Calculated properties

Calculations on Nb2V3Al intermetallic [R-3m] (under biaxial strain of -1.2% in the (11-20) plane) with GGA-PBEsol yield a cell volume per atom of 14.7 Å^3/atom. Calculations on SrB2C2 [I4/mcm] with DFT-LDA yield a cell volume per atom of 11.3 Å^3/atom. With DFT-LDA, we obtain for CsTiO6Br [P312] a cell volume per atom of 15.9 Å^3/atom. Calculations on Ti3AlCo4 intermetallic [Im-3m] with EAM (force field) yield a cell volume per atom of 14.0 Å^3/atom.